Computed values

## interstitial H in amorphous In-Ga-Zn oxide (In:Ga:Zn = 3:2:1), mean over sites
HSE06 results
remark: a learned potential made the glass; not checked against measurements; in r2SCAN it would probably ionise first at some sites
easiest single-hop barrier for hydrogen migration among the metal cations, charge state -1: 0.78 eV

## H_i in a-In-Ga-Zn-O (In:Ga:Zn = 5:1:3), per-site values, averaged
HISS results
remark: a learned potential made the glass; not checked against measurements; in r2SCAN it would probably ionise first at some sites; a larger cell would probably lower r2SCAN's barrier at some sites
easiest single-hop barrier for hydrogen migration among the metal cations, charge state -1: 0.83 eV